Calculated properties

We ran DFT-r2SCAN on BaCuGa$_{6}$ (P4/mmm) and found that its 450 nm reflectance is 61 %, its 550 nm reflectance is 57 %, its 633 nm reflectance is 56 % and its 650 nm reflectance is 57 %.
We ran DFT-r2SCAN on Zr3SnCN (P-3m1) and found that its 450 nm reflectance is 51 %, its 550 nm reflectance is 57 %, its 633 nm reflectance is 57 % and its 650 nm reflectance is 57 %.
We ran DFT-r2SCAN on ZrTi4Co5 (P4/mmm) and found that its 450 nm reflectance is 54 %, its 550 nm reflectance is 49 %, its 633 nm reflectance is 48 % and its 650 nm reflectance is 48 %.
We ran DFT-r2SCAN on Sc$_{3}$MoB$_{7}$ (Cmcm) and found that its 450 nm reflectance is 43 %, its 550 nm reflectance is 45 %, its 633 nm reflectance is 45 % and its 650 nm reflectance is 46 %.
When Ba$_{2}$NiCuN (P4/mmm) is calculated with DFT-r2SCAN, the 450 nm reflectance is 41 %, the 550 nm reflectance is 42 %, the 633 nm reflectance is 41 % and the 650 nm reflectance is 41 %.
When ScRh4Zn3 (R-3m) is calculated with DFT-r2SCAN, the 450 nm reflectance is 47 %, the 550 nm reflectance is 50 %, the 633 nm reflectance is 51 % and the 650 nm reflectance is 51 %.
We ran DFT-r2SCAN on A15 Nb$_{3}$Ga (Pm$\bar{3}$n) and found that its 450 nm reflectance is 53 %, its 550 nm reflectance is 58 %, its 633 nm reflectance is 61 % and its 650 nm reflectance is 60 %.
We ran r2SCAN+rVV10 on Y5SbAs4 (I4/m) and found that its 450 nm reflectance is 36 %, its 550 nm reflectance is 36 %, its 633 nm reflectance is 37 % and its 650 nm reflectance is 38 %.
When ordered Hf$_{0.25}$Zr$_{0.75}$W$_{2}$ (R3m) is calculated with DFT-r2SCAN, the 450 nm reflectance is 61 %, the 550 nm reflectance is 59 %, the 633 nm reflectance is 58 % and the 650 nm reflectance is 58 %.
We ran DFT-r2SCAN on Ca$_{2}$Cu$_{3}$AgAl$_{4}$ (P$\bar{4}$m2) and found that its 450 nm reflectance is 62 %, its 550 nm reflectance is 73 %, its 633 nm reflectance is 74 % and its 650 nm reflectance is 74 %.
We ran DFT-r2SCAN on La3Ni2As2N3 (I4/mmm) and found that its 450 nm reflectance is 32 %, its 550 nm reflectance is 31 %, its 633 nm reflectance is 31 % and its 650 nm reflectance is 30 %.
We ran DFT-r2SCAN on NiInGe (F$\bar{4}$3m) and found that its 450 nm reflectance is 69 %, its 550 nm reflectance is 60 %, its 633 nm reflectance is 47 % and its 650 nm reflectance is 47 %.
We ran DFT-r2SCAN on ZrPdCuAl (P6$_{3}$mc) and found that its 450 nm reflectance is 51 %, its 550 nm reflectance is 47 %, its 633 nm reflectance is 43 % and its 650 nm reflectance is 42 %.
When ScHf2Zn6 (P6/mmm) is calculated with DFT-r2SCAN, the 450 nm reflectance is 40 %, the 550 nm reflectance is 46 %, the 633 nm reflectance is 51 % and the 650 nm reflectance is 52 %.
When Mg$_{5}$Ag$_{3}$ (I4/mmm) is calculated with DFT-r2SCAN, the 450 nm reflectance is 80 %, the 550 nm reflectance is 81 %, the 633 nm reflectance is 79 % and the 650 nm reflectance is 77 %.
We ran DFT-r2SCAN on Sc3AlC3 (Pmma) and found that its 450 nm reflectance is 37 %, its 550 nm reflectance is 39 %, its 633 nm reflectance is 46 % and its 650 nm reflectance is 46 %.